Calculated properties

Compound  Space group  Case  Method  50% thermal conductivity accumulation frequency at 100 nm grain size [cm-1]  90% thermal conductivity accumulation frequency at 100 nm grain size [cm-1]
monoclinic CrP2S7  C2  300 K  r²SCAN+rVV10  54  224
rhombohedral magnesium sulphide  R3m  600 K  r²SCAN  113  213
tetragonal Cu2MnS4Si  I-42m  300 K  r²SCAN  52  112
orthorhombic Gd7O12Y  I212121  600 K  r²SCAN  56  121
CoAs2O6  P-31m  at 600 K  r²SCAN+U  122  405
AlAsO4  Cmmm  at 600 K  r²SCAN  206  482
rhombohedral Ba4O12Ta2W  R3m  300 K  r²SCAN  66  319
CuF3  P6322  at 600 K  r²SCAN  106  235
orthorhombic chromium oxide hydroxide  Pmn21  600 K  r²SCAN+U  167  276
Na3Y2ScSe6  C2/m  at 600 K  r²SCAN+rVV10  70  135
orthorhombic BaMg2S3  Immm  300 K  r²SCAN  131  272
tetragonal Bi2MgNi2Ti  I-42d  600 K  r²SCAN  58  95